Simulation summary

crystal  space group  method  result
Ti7Te12  P-1  r2SCAN+rVV10  minimum titanium–tellurium bond distance d_min 2.73 Å
ScZr₂AuN  #123  r2SCAN meta-GGA  reflectance at 450 nm 58 %; reflectance at 550 nm 49 %; reflectance at 633 nm 51 %; reflectance at 650 nm 50 %